First-principles data

* amorphous oxide of Ga and Zn in the atomic ratio 5:1, Ga atom (bonded to 6 O; 3.61 Å from the defect) at an O vacancy holding two H (charge +2; as one H on metal and a hydroxyl; the missing O was bonded to 3 Ga; nearest metals Ga at 1.8 Å, Ga at 1.8 Å, Ga at 2.5 Å, Ga at 3.3 Å and Ga at 3.4 Å): r2SCAN (remark: not checked against measurements; a learned potential made the glass; without the cell's charged background, about 0.2 eV higher per unit of positive charge; with the core hole its sign may differ) Ga 1s XPS binding energy shift (initial-state approximation) referenced to the mean of all Ga sites in the defect-free film -0.10 eV, ΔE$_{B}$(Ga 1s, initial state) with respect to the same site in the defect-free cell 0.12 eV
* the reaction Rh(CH3C(O)CHC(CH2)O)(acac)2* → Rh(acac)2* + CH3C(O)CHC(CH2)O* on Rh(111) precovered with 23.5 B per nm², 1.57 nm² cell, acac: acetylacetonate: harmonic transition-state theory on r2SCAN+rVV10//rev-vdW-DF2 (remark: the same calculation in rev-vdW-DF2 missed its lab check on clean surfaces' barriers; the surface itself rearranges; the layer rearranges into a lower form than its reference; the layer has a lower arrangement that the search missed; the energy of spin polarization is rev-vdW-DF2's; counts from the reactant's rearranged layer; the search may have missed a lower arrangement of the layer; the slab's lower magnetic state isn't used) log10 of the forward rate constant in s⁻¹ at 200 °C 8.2, log10 of the forward rate constant in s⁻¹ at 300 °C 9.2, log10 of the forward rate constant in s⁻¹ at 400 °C 9.9
* amorphous Ta2O5, reaction Ta-O + HBr → Ta-Br + H-O of one molecule with one Ta-O bond, at one 2.01 Å bond picked for a low transition state, with the attacked Ta bonded to 5 O, and the leaving O to 3 Ta at angles of 100° and 141° to the bond: r2SCAN+rVV10 (remark: a learned potential made the glass; the attacked bond doesn't fully break) zero-point energy correction to the transition-state energy relative to the free gas and the empty glass 0.02 eV, ZPE correction to the reaction energy (from the gas-phase molecule and pristine glass) 0.15 eV
* diamond-cubic Ge in Fd$\bar{3}$m, Si at a substitutional site paired with the O interstitial, at the measured lattice, charge 0, Cs symmetry, local vibrational mode: the 4th highest of 4, an asymmetric Ge-Si-Ge stretch: r2SCAN fraction of the mode's kinetic energy localized on the defect's Si atom 0.79, squared amplitude of the normalised mass-weighted eigenvector on a Ge atom 2.38 Å from the defect Si, larger of 2 such values 0.10, kinetic energy fraction of the mode localized on the smaller contributor of the 2 Ge neighbors at 2.38 Å from the defect Si 0.10, displacement angle θ relative to ⟨110⟩ (defect Si) 1 °
* In dangling bond (backed by two As and two O) with added H near the interface of Al2O3 on In-terminated InAs(001), 1.0 Å into the InAs from interface 1, its upper cation-terminated (001) face against Al$_{2}$O$_{3}$: HISS (remark: one site in one model; a lower structure may be missing; a form with H as a separate proton is probably lower; not checked against measurements) final-minus-initial energy of the passivation reaction, exchanging atoms with molecular H$_{2}$, at E$_{F}$ = E$_{v}$ + E$_{g}$/2 of InAs 1.69 eV
* gaseous MoF5(NiPr2), name: (diisopropylamido)pentafluoromolybdenum: ωB97M-V//ωB97X-D3(BJ) ΔE for anion relaxation from the neutral equilibrium structure -0.39 eV
* monoclinic ZrO$_{2}$ in P2$_{1}$/c, substitutional Al impurity at the Zr site paired with the H interstitial, spin-1/2 center with charge +1 and roughly C1 symmetry: DD-PBE0 on HSE06 geometries (remark: a lower, rearranged state exists) total spin population on the Al atoms 0.00 electrons, total spin population on the H atoms 0.00 electrons, total spin population on the O atoms 1.04 electrons, total spin population on the Zr atoms -0.03 electrons
* short-circuited IrO$_{2}$(100)/Pca2_1-Hf$_{0.5}$Zr$_{0.5}$O$_{2}$(001)/IrO$_{2}$(100) heterostructure with each electrode terminated by its O plane, 8 cation planes thick, ordered alloy, rutile IrO2 strained to fit the film, abrupt single-domain model, polarization counted from cubic fluorite, with 1 O added for each outermost cation at its top interface, at the top electrode: TASK on r2SCAN+rVV10 geometries (remark: the same calculation in r2SCAN+rVV10 missed its lab check; carriers spilled into the film in r2SCAN+rVV10, so barriers and fields reflect a pinned band edge, not the interface; includes any change in the interface's bonding) n-type Schottky barrier for P away from the electrode relative to P toward it -1.35 eV